{"formula": "Hg2OS", "sg": "Cm", "xc": "HSE06", "calculated band gap Eg [eV]": 0.00}
{"formula": "ZrAs₂O₆F₂", "sg": "P3̄m1, no. 164", "xc": "r2SCAN+D3(BJ)", "remark": "without LO-TO splitting", "highest phonon wavenumber at q = 0 (without LO–TO splitting) [1/cm]": 1021}
{"formula": "AuZnSr₄", "sg": "P4/mmm, no. 123", "xc": "GGA-PBEsol", "density of states N(E) averaged over approximately EF ± 0.2 eV [states/eV per atom]": 1.326, "modulus of rigidity (Hill average) [GPa]": 4.16, "polycrystalline Young's modulus (Hill) [GPa]": 11.75, "elastic stiffness coefficient c11 [GPa]": 29.73, "elastic stiffness coefficient c12 [GPa]": 26.49, "elastic stiffness coefficient c13 [GPa]": 11.54}
{"formula": "AlScNAs", "sg": "R3m, no. 160", "xc": "r²SCAN", "formation energy [eV/atom]": -0.93}
{"formula": "PtAgRuTi", "sg": "Pmmm, no. 47", "xc": "MACE-MPA-0 (machine-learned potential)", "remark": "without LO-TO splitting", "highest phonon wavenumber at q = 0 (without LO–TO splitting) [1/cm]": 227}
{"formula": "Be₂LiKP₂", "sg": "P3̄m1, no. 164", "xc": "GGA-PBEsol", "average volume per atom [Å³ per atom]": 16.6}
{"formula": "ordered Nb₂Te₀.₂₅S₀.₇₅", "sg": "I4mm, no. 107", "xc": "r2SCAN+rVV10+SOC", "density of states N(E) averaged over approximately EF ± 0.4 eV [states/eV per atom]": 0.581, "energy relative to the composition-weighted average of Nb₂Te and Nb₂S in their P4/nmm forms [meV/atom]": 6.682}
{"formula": "SrClBr", "sg": "R3̄m, no. 166", "case": "+1% biaxial strain in the (11-20) plane, other dimensions held", "xc": "GGA-PBEsol", "total energy per atom referenced to zero strain [meV/atom]": 1.337, "average in-plane stress (tensile positive) [GPa]": 0.694}